compound & symmetry & system & functional & remark & result \\
\hline
α-quartz SiO₂ & - & Ge(Si)–N(O) complex, charge +1, spin 1, about C1 symmetry, nucleus: O with 2 Si at 1.58 to 1.64 Å, 2.67 Å from the atom with the most spin & DD-PBE0 on HSE06 geometries & - & ¹⁷O hyperfine coupling (Axx + Ayy + Azz)/3 -0.81 MHz; oxygen-17 anisotropic hyperfine constant b, defined by A∥ = a + 2b -2.07 MHz; ¹⁷O nuclear quadrupole coupling e²Qq/h -5.41 MHz; net spin within the atom's Voronoi cell 0.021 electrons \\
amorphous HfO₂ with 6.7 OH/nm² & - & reaction O-[C3H9Si]* + Hf(NMe2)4 → O-Hf(NMe2)3* + [C3H9Si]NMe2 (Hf(NMe2)4 = tetrakis(dimethylamido)hafnium) at a full inhibitor layer of hexamethyldisilazane (bound by SiMe3(NHSiMe3) + H* → SiC3H9* + SiC3H11N; 2.5 per nm²), supercell area of 1.19 nm² & optB88-vdW//r2SCAN+rVV10 & not checked against measurements; an unconfirmed saddle; one patch of a glass that a learned potential made; other bonds change too & apparent activation energy relative to the separated reactants 0.61 eV; transition-state energy relative to the adsorbed state 1.68 eV \\
HMe-amd adsorbed on Ru/Si-terminated CsCl-type RuSi(110) & - & HMe-amd: N,N'-dimethylacetamidine & optB88-vdW//rev-vdW-DF2 & the same calculation in rev-vdW-DF2 missed its lab check on binding energies & adsorption free energy in the harmonic approximation at 200 °C and 10 Pa 0.04 eV; adsorption free energy in the harmonic approximation at 300 °C and 10 Pa 0.32 eV; adsorption free energy in the harmonic approximation at 400 °C and 10 Pa 0.60 eV \\
GaN & P63mc & I2 stacking fault on (0001), under 3% tensile strain along the plane's normal, counting the work against that constant stress, repeated every 48 Å & TASK on r2SCAN geometries & not checked against measurements & calculated BGN 0.054 eV; valence-band offset relative to the perfect crystal (positive when the edge is higher) 0.026 eV; E_CBM − E_CBM(perfect crystal) -0.029 eV \\
gaseous RhClBr2 & - & name: dibromochlororhodium & r2SCAN-D4//ωB97X-D3(BJ) & not checked against measurements; a ground state's spin is unsure & vertical ionisation energy (VIE) 9.22 eV; EA_vert 2.86 eV; adiabatic electron affinity 3.93 eV \\
Pt(PF₃)₄(ads) on PtSi(011) (b < a < c setting) with outermost Si layer & - & - & optB88-vdW//rev-vdW-DF2 & the same calculation in rev-vdW-DF2 missed its lab check on binding energies & adsorption free energy in the harmonic approximation at 200 °C and 10 Pa 0.62 eV; adsorption free energy in the harmonic approximation at 300 °C and 10 Pa 0.88 eV; adsorption free energy in the harmonic approximation at 400 °C and 10 Pa 1.15 eV \\
gas-phase reaction Ba(OtBu)2 → Ba(OtBu) + OtBu & - & - & a collision-limit estimate on CCSD(T)//PBE0-D3(BJ) & not checked against measurements & upper bound on log10(k∞/s⁻¹) at 200 °C -25.7; upper bound on log10(k∞/s⁻¹) at 300 °C -18.1; upper bound on log10(k∞/s⁻¹) at 400 °C -12.7 \\
bare Mo(110) & - & C atom (bonded to H and 2 C, and to 2 Mo of the surface; one of 4 alike) of intact adsorbed Ru(EtCp)2, coverage 0.89 per nm² & r2SCAN ΔSCF on r2SCAN+rVV10 geometries & not checked against measurements; partly dissociated, with a bond stretched by over 18% & C 1s binding energy shift relative to C bonded to H, 2 C and Ru in gas-phase Ru(EtCp)2 (1.43, 1.43 and 2.18 Å from its heavy neighbors), with the adsorbate-free surface's work function added -0.96 eV; initial-state part of the C 1s shift (relative to C bonded to H, 2 C and Ru in gaseous Ru(EtCp)2, 1.43, 1.43 and 2.18 Å from its heavy neighbours, after adding the adsorbate-free surface's work function) 1.66 eV; final-state (screening) part of the C 1s shift (relative to C bonded to H, 2 C and Ru in gaseous Ru(EtCp)2, 1.43, 1.43 and 2.18 Å from its heavy neighbours, after adding the adsorbate-free surface's work function) -2.62 eV \\
gaseous SnMeF2 & - & name: difluoro(methyl)tin & binary-encounter-Bethe (BEB) theory on Hartree-Fock orbitals with an ωB97M-V threshold & not checked against measurements & maximum total electron-impact ionization cross section 7.72 Å²; electron impact energy at maximum σ_ion 90 eV \\
gas-phase addition pathway from WOF₄ + SiH₄ to WH(SiH₃O)F₄ & - & - & r2SCAN-D4//ωB97X-D3(BJ) & not checked against measurements & enthalpy of reaction at 298 K 12.9 kJ mol⁻¹ \\
gaseous Cr(CO)2 & - & name: dicarbonylchromium & ωB97M-V//ωB97X-D3(BJ) & spin-contaminated & multiplicity of the electronic ground state 5 \\
H₂SO₄-aided reaction of Si(OH)₃-NHSiH₃ (SiN cluster model) with liquid water to break the Si-N bond & - & 3 extra explicit H2O, [preassociated etchant] = 1 M, associative mechanism & LC-ωPBE-D3(BJ)/SMD//B3LYP-D4 & this method missed its lab check; the change with temperature is unreliable; ωB97M-V's Si-N barriers are far below those from measured etch rates & log10 k (Eyring, per bond, k in s⁻¹, 80 °C, 1 M preassociated etchant) 7.0; log10 k (Eyring, per bond, k in s⁻¹, 160 °C, 1 M preassociated etchant) 6.1 \\